Calculated properties

With r2SCAN+rVV10, we obtain for a neutral Fr vacancy in Fr2AsCl5 [I4mm] (32-atom cell) a cell spin magnetic moment of 0.982 Bohr magnetons and a highest spin magnetic moment among all atomic sites of 0.083 Bohr magnetons. With HSE12, we obtain for the neutral O interstitial in Mo6MnTe6 [C2/m, no. 12] (26-atom simulation cell) (remark: not the ground state) a cell spin magnetic moment of 9.997 Bohr magnetons and a highest spin magnetic moment among all atomic sites of 4.586 Bohr magnetons. With rMS-RPBEl, we obtain for a neutral Pt-on-Hf antisite (site 1 of 2) in Hf3FePt12 [P4/mmm] (32-atom cell) (remark: doubtful) a cell spin magnetic moment of 9.875 Bohr magnetons. With DFT-LDA, we obtain for a neutral N vacancy defect (next to 2 Ga and 2 In) in ordered In0.25Ga0.75N [Pmm2, no. 25] (32-atom simulation cell) (remark: doubtful) a cell spin magnetic moment of 0.041 Bohr magnetons and a highest spin magnetic moment among all atomic sites of 0.004 Bohr magnetons. Calculations on Sn-site Au in Ca2SnO4 (calcium orthostannate) [Pbam, no. 55] (1-in-4 replacement) with MS-B86bl yield a cell spin magnetic moment of 1 Bohr magnetons and a highest spin magnetic moment among all atomic sites of 0.321 Bohr magnetons. Calculations on a neutral O vacancy defect (site 1 of 3) in Hf3VO8 [C2/m, no. 12] (36-atom simulation cell) with r2SCAN+rVV10 yield a cell spin magnetic moment of 5 Bohr magnetons and a highest spin magnetic moment among all atomic sites of 1.447 Bohr magnetons. With DD-RSH-CAM, we obtain for a neutral Sn vacancy (site 2 of 2) in ZrSn4Se10 [P-3m1] (45-atom cell) (remark: doubtful: the cell's symmetry or starting geometry may have kept it from a lower structure) a cell spin magnetic moment of 0.500 Bohr magnetons and a highest spin magnetic moment among all atomic sites of 0.150 Bohr magnetons. With r2SCAN+rVV10, we obtain for Bi2Fe4SO8 [Pm] (close pair) (remark: not the ground state; doubtful: the moment doesn't fit the electron count, so bands are partly filled on this k-mesh) a cell spin magnetic moment of 37.6 Bohr magnetons and a highest spin magnetic moment among all atomic sites of 4.015 Bohr magnetons. Calculations on a neutral Ti vacancy defect (site 1 of 2) in ordered Zr0.25Ti0.75O2 [P-4m2, no. 115] (48-atom simulation cell) with GGA-PBEsol yield a cell spin magnetic moment of 3.983 Bohr magnetons and a highest spin magnetic moment among all atomic sites of 0.616 Bohr magnetons. With r2SCAN meta-GGA, we obtain for a neutral Sr vacancy defect (5-fold site) in SrSnO3 (strontium stannate) [C2221, no. 20] (40-atom simulation cell) a cell spin magnetic moment of 2 Bohr magnetons and a highest spin magnetic moment among all atomic sites of 0.536 Bohr magnetons. With r2SCAN+D3(BJ), we obtain for Mo-site Fe (site 3 of 4) in WMo4S8Se2 [Cm, no. 8] (1-in-12 replacement) a cell spin magnetic moment of 2 Bohr magnetons and a highest spin magnetic moment among all atomic sites of 2.000 Bohr magnetons. With GGA-PBEsol, we obtain for Si-site Co in stannite Cu2ZnSiTe4 [I-42m, no. 121] (1-in-4 replacement) (remark: doubtful: the moment doesn't fit the electron count, so bands are partly filled on this k-mesh) a cell spin magnetic moment of 2.111 Bohr magnetons and a highest spin magnetic moment among all atomic sites of 1.483 Bohr magnetons. Calculations on Zr-site Cd in polar orthorhombic zirconia (x_Cd = 12.5%) with mTASK yield a cell spin magnetic moment of 2 Bohr magnetons and a highest spin magnetic moment among all atomic sites of 0.474 Bohr magnetons. With r2SCAN meta-GGA, we obtain for the neutral H interstitial in Ni (nickel) [R-3m, no. 166] (27-atom simulation cell) (remark: doubtful) a cell spin magnetic moment of 18.73 Bohr magnetons. Calculations on a neutral Cs vacancy defect in CsCdCl2Br [P4/mmm, no. 123] (40-atom simulation cell) with HSE06 hybrid DFT (remark: doubtful) yield a cell spin magnetic moment of 1 Bohr magnetons. Calculations on Ti-site Sc in MgZrTiO5 [Cmc21, no. 36] (1-in-6 replacement) with Hartree-Fock yield a cell spin magnetic moment of 1 Bohr magnetons and a highest spin magnetic moment among all atomic sites of 0.902 Bohr magnetons. Calculations on Br-site S in K3F2Br [Immm, no. 71] (1-in-5 replacement) with r2SCAN meta-GGA yield a cell spin magnetic moment of 1 Bohr magnetons and a highest spin magnetic moment among all atomic sites of 0.861 Bohr magnetons. With GGA-PBEsol, we obtain for a neutral As vacancy defect in B4P2AsSb [R3m, no. 160] (72-atom simulation cell) (remark: doubtful: the moment doesn't fit the electron count, so bands are partly filled on this k-mesh) a cell spin magnetic moment of 0.889 Bohr magnetons and a highest spin magnetic moment among all atomic sites of 0.111 Bohr magnetons. Calculations on Sb substituting for S (next to 1 Bi and 2 In) in Bi2InS4I [C2/m] (1 in 24) with r2SCAN meta-GGA yield a cell spin magnetic moment of 1 Bohr magnetons and a highest spin magnetic moment among all atomic sites of 0.205 Bohr magnetons. Calculations on Rb-site Cs in Rb2VF4 [I4/mmm, no. 139] (1-in-8 replacement) with TM yield a cell spin magnetic moment of 0.000 Bohr magnetons and a highest spin magnetic moment among all atomic sites of 2.629 Bohr magnetons. Calculations on S-site Bi (site 2 of 2) in La2S3 (lanthanum sulfide) [C2/m, no. 12] (x_Bi = 16.7%) with GGA-PBEsol yield a cell spin magnetic moment of 1 Bohr magnetons and a highest spin magnetic moment among all atomic sites of 0.422 Bohr magnetons. Calculations on Cu-site Co in Cu3AsS4 [P-43m, no. 215] (1-in-12 replacement) with GGA-PBEsol (remark: doubtful) yield a cell spin magnetic moment of 1.91 Bohr magnetons. With r2SCAN meta-GGA, we obtain for Cl-site O in RbRuCl6 [R-3m, no. 166] (1-in-24 replacement) a cell spin magnetic moment of 3 Bohr magnetons and a highest spin magnetic moment among all atomic sites of 1.887 Bohr magnetons. Calculations on O-site N (next to 2 Cu and 2 Mg) in MgCu2O4 [Imma, no. 74] (x_N = 6.25%) with HSE06 hybrid DFT (remark: doubtful) yield a cell spin magnetic moment of 9.111 Bohr magnetons. Calculations on Ge-site Ga in CoGeO3 (cobalt metagermanate) [C2/c, no. 15] (1-in-8 replacement) with TASK yield a cell spin magnetic moment of 25 Bohr magnetons and a highest spin magnetic moment among all atomic sites of 2.849 Bohr magnetons. Calculations on Mo substituting for S in beta-GaS [P63/mmc] (1 in 16) with rVV10 yield a cell spin magnetic moment of 4 Bohr magnetons and a highest spin magnetic moment among all atomic sites of 2.863 Bohr magnetons. Calculations on vanadium-site Ru in ZrV2O7 (zirconium vanadate) [Pa-3, no. 205] (1-in-8 replacement) with DD-PBE0 yield a cell spin magnetic moment of 1 Bohr magnetons and a highest spin magnetic moment among all atomic sites of 0.592 Bohr magnetons. With DFT-LDA, we obtain for As-site Ge in MgSnPAs [I212121, no. 24] (1-in-8 replacement) (remark: doubtful) a cell spin magnetic moment of 0.010 Bohr magnetons and a highest spin magnetic moment among all atomic sites of 0.003 Bohr magnetons. Calculations on Se-site Si in cadmoselite (cadmium selenide) (1-in-18 replacement) with r2SCANh yield a cell spin magnetic moment of 2 Bohr magnetons and a highest spin magnetic moment among all atomic sites of 0.619 Bohr magnetons. With PBEsol+D3(BJ), we obtain for the neutral F interstitial in Na5HCl4 [I4/mmm, no. 139] (30-atom simulation cell) (remark: doubtful) a cell spin magnetic moment of 0.180 Bohr magnetons and a highest spin magnetic moment among all atomic sites of 0.059 Bohr magnetons. Calculations on a neutral Na vacancy (site 2 of 2) in Na2LaTlI6 [R3] (30-atom cell) with DFT-LDA (remark: doubtful: the moment doesn't fit the electron count, so bands are partly filled on this k-mesh) yield a cell spin magnetic moment of 0.548 Bohr magnetons and a highest spin magnetic moment among all atomic sites of 0.084 Bohr magnetons. Calculations on La-site Nd in LaCoH6 [R-3m, no. 166] (1-in-4 replacement) with r2SCAN meta-GGA yield a cell spin magnetic moment of 3 Bohr magnetons and a highest spin magnetic moment among all atomic sites of 3.060 Bohr magnetons.